Simulation summary

| crystal | space group | system | method | wavenumber of the lowest-lying optical phonon at the Brillouin zone centre (negative if imaginary) [cm^-1] |
|---|---|---|---|---|
| VO2 (vanadium dioxide) | Fm-3m | in the unit cell of CrO2 | LDA+U | 205.4 |